crystal & system & functional & remark & result \\
\hline
Ru(acac)3 adsorbed on Ru(0001) & acac: acetylacetonate & RPBE//rev-vdW-DF2 & the same calculation in rev-vdW-DF2 missed its lab check; an adsorbed state has a lower form, perhaps behind a barrier & energy of adsorption (negative = exothermic) 1.05 eV; formation energy ΔEf with respect to solid ruthenium and gaseous CH4, H2O and H2 21.02 eV \\
Pt(MeCp)Me3 adsorbed on Si0.5Ge0.5(100)-(2×1), with one Cl on each dimer atom & intact molecule, surface coverage 0.82 nm^-2 & ωB97M-V//r2SCAN+rVV10 & not checked against measurements; one random arrangement of the alloy & adsorption energy, defined as E(adsorbate/surface) − E(surface) − E(free adsorbate) -0.59 eV \\
ZnEt2 adsorbed on fluorinated monoclinic HfO2(001), with 7.6 bridging F per nm² & intact molecule, surface coverage 0.95 nm^-2 & rev-vdW-DF2//r2SCAN+rVV10 & not checked against measurements; one of several forms of this termination; the surface is metastable, as it has a lower form & adsorption energy, defined as E(adsorbate/surface) − E(surface) − E(free adsorbate) -0.87 eV \\
3-hexyne adsorbed on TiN(111), with a full layer of O in the places of the next N, and H on one O in three & coverage 0.62 per nm², intact & vdW-DF2 & not checked against measurements; an idealized termination & adsorption energy, defined as E(adsorbate/surface) − E(surface) − E(free adsorbate) -0.75 eV \\
C2H4 on dehydrated amorphous SiO2 with strained, exposed Si and 1.4 free OH/nm² & intact molecule, surface coverage 0.69 nm^-2 & ωB97M-V//r2SCAN+rVV10 & the same calculation in r2SCAN+rVV10 missed its lab check; one small patch, and a learned potential made the glass; the surface is metastable, as it has a lower form; at best metastable, as a reacted form is lower in r2SCAN+rVV10 & adsorption energy, defined as E(adsorbate/surface) − E(surface) − E(free adsorbate) -0.43 eV \\
C5Me5H adsorbed on bare Cu(111) & intact molecule, surface coverage 1.14 nm^-2 & vdW-DF2 & the same calculation in r2SCAN+rVV10 missed its lab check & adsorption energy, defined as E(adsorbate/surface) − E(surface) − E(free adsorbate) -0.77 eV \\
CH3N(CH3)CH2CHCH2 on Ni/Si-terminated NiSi(111) & - & rev-vdW-DF2 & this method missed its lab check & energy of adsorption (negative = exothermic) -2.39 eV; formation energy referenced to gas-phase CH4, NH3 and H2 2.95 eV \\
SiCl4(ads) on bare monoclinic-phase WO3(001) & intact molecule, surface coverage 0.92 nm^-2 & HSE06-D3//r2SCAN+rVV10 & not checked against measurements & adsorption energy, defined as E(adsorbate/surface) − E(surface) − E(free adsorbate) -0.67 eV \\